With DFT (LDA), we obtain for Ga3AlSb4 [P3m1] a calculated minimum direct band gap of 0.162 eV.